* W2S3Se in P3m1, neutral O interstitial, 24-atom cell: PBE+D3(BJ) maximum host-atom displacement Δr_max 1.417 Å
* tungsten molybdenum nitride WMo₃N₄ in P3̄m1, trigonal, neutral Cᵢ, 32-atom cell: RPBE electronic DOS in a window of about ±0.4 eV centered on the Fermi energy 0.388 states/eV per atom
* manganese iron aluminum fluoride MnFeAl₂F₁₀ in C2/m, monoclinic: DFT (PBE) ρ 3.376 g/cm^3, nearest-neighbor distance averaged over all atoms 1.842 Å, a 9.883 Å, b 3.627 Å, unit-cell parameter c 9.888 Å, conventional unit cell angle β 100.1 °
* TiRuGe in P4/nmm, Si substituting for Ge, 1 in 8: DFT (PBEsol) electronic DOS in a window of about ±0.4 eV centered on the Fermi energy 0.568 states/eV per atom
* lithium titanium silicate (Li₂TiSiO₅) in P4/nmm, tetragonal: DFT (PBEsol) average electron effective mass 2.00 m0
* niobium disulfide (NbS₂) in P6₃/mmc, hexagonal, free-standing 2D crystal, 4 layers: PBE+D3(BJ) cleavage energy E_cl 0.63 J m-2
* titanium tin selenide TiSnSe₄ in P2/m, monoclinic: r2SCAN meta-GGA computed energy gap 0.00 eV
* tantalum niobium phosphide TaNbP₂ in Imm2, orthorhombic, (010) facet, 10.0 Å film: PET-OMat-S+D3(BJ) (machine-learned potential) surface energy σ 3.45 J m-2
* WMoTeSe3, sheet: DFT (PBEsol) computed energy gap 1.36 eV
* WMoSe₂Te₂ in P6̄m2, hexagonal, Ta_{W}, 1 in 4: rev-vdW-DF2 a 3.425 Å, unit-cell parameter c 13.53 Å, mean distance between the dopant and its 6 nearest neighbours 2.599 Å, change in average atomic volume 0.085 %
* tantalum niobium oxide TaNbO₅ in Pmm2, orthorhombic, neutral Oᵢ, 28-atom cell, from the pure elements: SevenNet-l3i5 (machine-learned potential) defect formation enthalpy ΔH_f 3.38 eV
* ZnPbCl6, sheet: DFT (PBEsol) average electron effective mass 1.43 m0
* Ga₂SeS in R3m, rhombohedral, free-standing 2D crystal, 1 layer: HSE06@PBE (remark: doubtful) ionization energy 6.72 eV
* Hf₂SnSiO₈ in I4̄m2, tetragonal: DFT (PBE) hole effective mass (harmonic mean over directions) 3.630 m0
* Nb₂SeS₃Br₄ in Cm, monoclinic: PBE+D3(BJ) (remark: doubtful) mean electronic dielectric constant ε_∞ 6.336, zero-frequency electronic refractive index (directional average) 2.517
* intermetallic NbZrZn₂ in Cmm2, orthorhombic: SevenNet-0 (machine-learned potential) average volume per atom 17.7 Å^3/atom